Simulation summary

| formula | system | theory | remark | result |
|---|---|---|---|---|
| amorphous In-Ga oxide (In:Ga = 3:1) | O atom (neighbours Ga at 1.91 Å (which has 4 O), In at 2.21 Å (6 O), In at 2.21 Å (5 O), In at 2.25 Å (5 O)), defect-free, quenched sample 8, 1 eV broadening, energy scale calibrated to ZnO's measured peak | r²SCAN with a full core hole | not checked against measurements; a learned potential made the glass | peak cross-section of the O K-edge absorption (1st of 2 peaks) 0.98 Mb; peak cross-section of the O K-edge absorption (2nd of 2 peaks) 0.78 Mb |
| amorphous mixed oxide of indium, gallium and zinc in the atomic proportions 2:1:2 | O atom (neighbours Zn at 2.05 Å (which has 4 O), In at 2.08 Å (4 O), In at 2.10 Å (6 O), In at 2.17 Å (5 O); 2.25 Å from the defect) at an O vacancy (charge +2; the missing O was bonded to 1 In and 3 Zn; nearest metals Zn at 1.9 Å, Zn at 2.4 Å, Zn at 2.4 Å, In at 2.6 Å and Zn at 3.1 Å), spectrum broadened by 1 eV, photon energies calibrated using the experimental ZnO peak | r²SCAN with a full core hole | not checked against measurements; a learned potential made the glass | peak cross-section of the O K-edge absorption (1st of 2 peaks) 0.99 Mb; peak cross-section of the O K-edge absorption (2nd of 2 peaks) 0.68 Mb |
| amorphous mixed oxide of indium, gallium and zinc in the atomic proportions 4:1:1 | O atom (neighbours Ga at 1.86 Å (which has 4 O), Zn at 1.96 Å (4 O), In at 2.07 Å (5 O)), pristine structure from quench run 7, 1 eV line broadening, absolute energy scale set by the measured peak of ZnO | r²SCAN with half a core hole | not checked against measurements; a learned potential made the glass | peak cross-section of the O K-edge absorption (1st of 2 peaks) 1.14 Mb; peak cross-section of the O K-edge absorption (2nd of 2 peaks) 0.58 Mb |
| amorphous In-Zn oxide (In:Zn = 2:1) | O atom (neighbours Zn at 2.02 Å (which has 4 O), In at 2.17 Å (5 O), In at 2.20 Å (5 O), In at 2.43 Å (6 O)), defect-free, quenched sample 4, 1 eV broadening, energy scale calibrated to ZnO's measured peak | r²SCAN with a full core hole | not checked against measurements; a learned potential made the glass | peak cross-section of the O K-edge absorption (1st of 3 peaks) 1.12 Mb; peak cross-section of the O K-edge absorption (2nd of 3 peaks) 0.85 Mb; peak cross-section of the O K-edge absorption (3rd of 3 peaks) 0.34 Mb |
| reduced-density amorphous InGaZnO₄ (ρ = 5.53 g cm⁻³) | O atom (neighbours Zn at 1.96 Å (which has 4 O), Zn at 1.98 Å (4 O), In at 2.06 Å (5 O)), pristine structure from quench run 5, 1 eV line broadening, absolute energy scale set by the measured peak of ZnO | r²SCAN with half a core hole | not checked against measurements; a learned potential made the glass | peak cross-section of the O K-edge absorption (1st of 3 peaks) 0.87 Mb; peak cross-section of the O K-edge absorption (2nd of 3 peaks) 0.85 Mb; peak cross-section of the O K-edge absorption (3rd of 3 peaks) 0.82 Mb |
| amorphous indium gallium oxide with an atomic In:Ga ratio of 1:2 | O atom (neighbours Ga at 1.89 Å (which has 5 O), Ga at 2.07 Å (5 O), In at 2.09 Å (5 O), In at 2.22 Å (6 O); 3.97 Å from the defect) at an O vacancy (charge +2; the missing O was bonded to 2 In and 1 Ga; nearest metals Ga at 2.1 Å, In at 2.4 Å, In at 2.7 Å, Ga at 3.0 Å and Ga at 3.4 Å), spectrum broadened by 1 eV, photon energies calibrated using the experimental ZnO peak | LAK with a full core hole on r²SCAN geometries | not checked against measurements; a learned potential made the glass | peak cross-section of the O K-edge absorption (1st of 4 peaks) 1.09 Mb; peak cross-section of the O K-edge absorption (2nd of 4 peaks) 0.73 Mb; peak cross-section of the O K-edge absorption (3rd of 4 peaks) 0.72 Mb; peak cross-section of the O K-edge absorption (4th of 4 peaks) 0.43 Mb |
| amorphous Ga2O3 | O atom (neighbours Ga at 1.84 Å (which has 4 O), Ga at 1.85 Å (4 O), Ga at 2.13 Å (5 O)), defect-free, quenched sample 7, 1 eV broadening, energy scale calibrated to ZnO's measured peak | r²SCAN with a full core hole | not checked against measurements; a learned potential made the glass | peak cross-section of the O K-edge absorption (1st of 3 peaks) 1.18 Mb; peak cross-section of the O K-edge absorption (2nd of 3 peaks) 0.89 Mb; peak cross-section of the O K-edge absorption (3rd of 3 peaks) 0.44 Mb |
| amorphous In-Ga-Zn oxide (In:Ga:Zn = 1:2:1) | O atom (neighbours Ga at 1.80 Å (which has 4 O), Zn at 1.89 Å (4 O), In at 2.05 Å (5 O)), defect-free, quenched sample 5, rearranged to a lower form, 1 eV broadening, energy scale calibrated to ZnO's measured peak | LAK with a full core hole on r²SCAN geometries | not checked against measurements; a learned potential made the glass | peak cross-section of the O K-edge absorption (1st of 2 peaks) 0.84 Mb; peak cross-section of the O K-edge absorption (2nd of 2 peaks) 0.79 Mb |
| amorphous In2O3 | O atom (of a hydroxyl; neighbours In at 2.12 Å (which has 5 O), In at 2.19 Å (6 O); H at 0.988 Å; 0.99 Å from the defect) at interstitial H (charge +1; as a hydroxyl; nearest metals In at 2.5 Å, In at 2.6 Å, In at 2.7 Å, In at 2.8 Å and In at 3.0 Å), 1 eV broadening, energy scale calibrated to ZnO's measured peak | LAK with a full core hole on r²SCAN geometries | not checked against measurements; a learned potential made the glass | peak cross-section of the O K-edge absorption (1st of 3 peaks) 0.70 Mb; peak cross-section of the O K-edge absorption (2nd of 3 peaks) 1.07 Mb; peak cross-section of the O K-edge absorption (3rd of 3 peaks) 0.89 Mb |
| amorphous indium gallium oxide with an atomic In:Ga ratio of 2:1 | O atom (neighbours Ga at 1.99 Å (which has 4 O), In at 2.16 Å (5 O), In at 2.20 Å (5 O), In at 2.28 Å (4 O); 3.99 Å from the defect) at an O vacancy (charge 0; the missing O was bonded to 3 In; nearest metals In at 1.7 Å, In at 2.0 Å, In at 2.2 Å, In at 3.2 Å and In at 3.3 Å), spectrum broadened by 1 eV, photon energies calibrated using the experimental ZnO peak | r²SCAN with half a core hole | not checked against measurements; a learned potential made the glass | peak cross-section of the O K-edge absorption (1st of 2 peaks) 1.08 Mb; peak cross-section of the O K-edge absorption (2nd of 2 peaks) 0.65 Mb |
| amorphous mixed oxide of indium, gallium and zinc in the atomic proportions 3:2:1 | O atom (neighbours Ga at 1.88 Å (which has 4 O), Ga at 2.02 Å (5 O), In at 2.29 Å (5 O), In at 2.39 Å (6 O)), pristine structure from quench run 4, 1 eV line broadening, absolute energy scale set by the measured peak of ZnO | LAK with a full core hole on r²SCAN geometries | not checked against measurements; a learned potential made the glass | peak cross-section of the O K-edge absorption (1st of 4 peaks) 1.15 Mb; peak cross-section of the O K-edge absorption (2nd of 4 peaks) 0.85 Mb; peak cross-section of the O K-edge absorption (3rd of 4 peaks) 0.69 Mb; peak cross-section of the O K-edge absorption (4th of 4 peaks) 0.54 Mb |
| amorphous In-Ga-Zn oxide (In:Ga:Zn = 1:1:4) | O atom (neighbours Ga at 1.86 Å (which has 4 O), Zn at 1.92 Å (4 O), In at 2.09 Å (6 O)), defect-free, quenched sample 5, 1 eV broadening, energy scale calibrated to ZnO's measured peak | r²SCAN with half a core hole | not checked against measurements; a learned potential made the glass | peak cross-section of the O K-edge absorption (1st of 2 peaks) 0.78 Mb; peak cross-section of the O K-edge absorption (2nd of 2 peaks) 1.48 Mb |